Calculated properties

DFT (r2SCAN) gives a neutral Co vacancy in monoclinic CoGe (C2/m) (site 2c at 0 0 0.5, Co-rich) a formation energy before relaxation of 0.65 eV and a Δμ_tot of 0.0 μB.
hybrid DFT (HSE06) gives ordered AgIn0.5Al0.5Te2(101) surface (I-4) (Te-terminated, with Al, Te and In beneath, from the bulk band edges) an electron affinity χ of 4.13 eV.
hybrid DFT (HSE06) predicts that the (S_O + Ge_Si) complex in quartz (SiO2) (P3221) (remark: Ge_Si–S_O(+3) may not be converged; the host may rearrange around Ge_Si–S_O(+3)) has a metastable E(3+/2+) - E_VBM of 0.61 eV and a metastable E_CBM - E(3+/2+) of 7.17 eV.
r2SCAN with HSE06 band edges predicts that the Rh_i defect in RhSbS3 (Pnma) (defect formation energy minimized over growth conditions) (remark: further charges may be stable) has a defect formation enthalpy with the Fermi energy at midgap of 1.93 eV.